Simulation summary

We ran PBE on yttrium chromite (YCrO3) [Pnma] ((100) plane strained biaxially by +2%) (remark: not the ground state) and found that its net magnetic moment μ is 0.6 μ_B/atom. When Ti2Rh5Cu2Al5 [P4mm] is calculated with PBE, the net magnetic moment μ is 0.0 μ_B/atom. We ran PBE on trichromium silicide (Cr3Si) [Fm-3m] (remark: doubtful) and found that its net magnetic moment μ is 0.5 μ_B/atom. When vanadium monoselenide (VSe) [Fm-3m] (initial structure: rock salt) is calculated with LDA (remark: not the ground state), the net magnetic moment μ is 1.3 μ_B/atom. When AuFeV2O8 [P21/m] is calculated with r2SCAN, the net magnetic moment μ is 0.0 μ_B/atom. When Ta2CrN3 [Immm] is calculated with LDA, the net magnetic moment μ is 0.4 μ_B/atom. We ran PBE on Ag2FeSnS4 [I-42m] and found that its net magnetic moment μ is 0.5 μ_B/atom. When CaMgV2O6 [Cmcm] is calculated with r2SCAN, the net magnetic moment μ is 0.0 μ_B/atom. When CuMnV2S7 [C2] is calculated with PBE, the net magnetic moment μ is 0.4 μ_B/atom. When AgCuVO4 [Pnma] is calculated with PBE+U, the net magnetic moment μ is 0.0 μ_B/atom. When MnCoPd3Ni3 [P-4m2] is calculated with PBEsol, the net magnetic moment μ is 1.1 μ_B/atom. When Mn3FePd3Ni [Imm2] is calculated with AM05 (remark: not the ground state), the net magnetic moment μ is 2.0 μ_B/atom. When BaMnSb2 [I-4m2] (at 8 gigapascals) is calculated with r²SCAN+rVV10, the net magnetic moment μ is 0.0 μ_B/atom. We ran SCAN on CuCrHfSe4 [P2/m] and found that its net magnetic moment μ is 0.4 μ_B/atom. When Mn2Ni3Zn [P4/mmm] is calculated with PBE, the net magnetic moment μ is 1.4 μ_B/atom. When Fe2Co [Fmmm] ((010) plane strained biaxially by +1.5%) is calculated with LDA, the net magnetic moment μ is 2.2 μ_B/atom. When ZrCrN2 [P4/mmm] is calculated with PBEsol, the net magnetic moment μ is 0.7 μ_B/atom. We ran PBE on MnFe2Pt [Pmm2] ((100) plane strained biaxially by +3%) and found that its net magnetic moment μ is 2.3 μ_B/atom. We ran PBEsol on antiperovskite Co3SnC [Pm-3m] (+1.2% biaxial strain in the (001) plane) and found that its net magnetic moment μ is 0.3 μ_B/atom. We ran r2SCAN on an atomically thin sheet of iron(II) bromide (FeBr2) (biaxial strain ε∥ = +3%) and found that its net magnetic moment μ is 1.3 μ_B/atom. We ran LDA on Co4InZn [P-6m2] and found that its net magnetic moment μ is 0.7 μ_B/atom. We ran PW91 on Ti3Ru5 [Im-3m] (on the lattice of Ti3Fe5) and found that its net magnetic moment μ is 0.1 μ_B/atom. We ran PBE on Sr2ZrRuO6 [C2/m] (ε_[100] = +3%, uniaxial) and found that its net magnetic moment μ is 0.2 μ_B/atom. We ran PW91 on rhombohedral bismuth ferrite (remark: not the ground state) and found that its net magnetic moment μ is 0.7 μ_B/atom. In experiments on BiFeO3 (perovskite), the saturation moment per atom is 0.01 μB (in a saturating field, 5 K, weak ferromagnetism of canted antiferromagnet, epitaxial film, SQUID magnetometry). We ran PBE on La2CoZrO6 [Fm-3m] (lattice parameters set to La2CoTiO6 values) (remark: doubtful) and found that its net magnetic moment μ is 0.1 μ_B/atom. When C1b MnPtSb is calculated with PBEsol, the net magnetic moment μ is 1.3 μ_B/atom. When it is measured, the saturation moment per atom is 1.32 μB (C1b). When fcc nickel is calculated with optB86b-vdW, the net magnetic moment μ is 0.6 μ_B/atom. When Ni (Fm-3m) is measured, the saturation moment per atom is 0.61 μB (fcc, 0 K). When FeZnTe2 [P-4m2] (ε_[110] = +1.2%, uniaxial) is calculated with rev-vdW-DF2, the net magnetic moment μ is 0.0 μ_B/atom. When cobalt (Co) [Fd-3m] is calculated with r2SCAN, the net magnetic moment μ is 1.9 μ_B/atom. In the lab, Co (P63/mmc) shows a saturation moment per atom of 1.72 μB (from saturation magnetisation). When MnFeO3 [R3c] (at 12 gigapascals) is calculated with PBEsol, the net magnetic moment μ is 0.6 μ_B/atom. We ran r2SCAN on Zn3Fe4O6F6 [I-42m] and found that its net magnetic moment μ is 0.0 μ_B/atom. When Na4LiCoO4 [Pmn2_1] is calculated with r2SCAN, the net magnetic moment μ is 0.0 μ_B/atom.